Simulation summary

TaGe2 (P6222) by r²SCAN => theoretical density 11.26 g/cm3, nearest-neighbor distance averaged over all atoms 2.660 angstrom, length of lattice vector a 4.972 angstrom, unit-cell parameter c 6.742 angstrom, shortest Ta nearest-neighbor distance 2.674 angstrom [measured: density 11.392 g/cm³ (CrSi2 type, X-ray density), a = 4.95, c = 6.74 Å (hexagonal)]
ScLuF6 (#10) by GGA-PBEsol => theoretical density 5.403 g/cm3, unit cell dimension b 3.778 angstrom, unit-cell parameter c 6.524 angstrom, conventional unit cell angle β 90.24 deg, ⟨d⟩ from the Sc site to its 8 NNs 2.166 angstrom
MnFeCr4S8 (#216), -3% uniaxial strain along [110] by GGA-PBEsol (remark: not the ground state) => theoretical density 3.998 g/cm3, nearest-neighbor distance averaged over all atoms 2.311 angstrom, shortest Mn–neighbor distance in the first coordination shell 2.302 angstrom, longest Mn–neighbour distance in the first coordination sphere 2.311 angstrom, average Poisson strain 0.936 %
Ca2TiNbO6 (P4/mmm) by GGA-PBEsol => theoretical density 4.372 g/cm3, nearest-neighbor distance averaged over all atoms 2.088 angstrom, length of lattice vector a 3.918 angstrom, unit-cell parameter c 7.842 angstrom, ⟨d⟩ from the Ca site to its 12 NNs 2.775 angstrom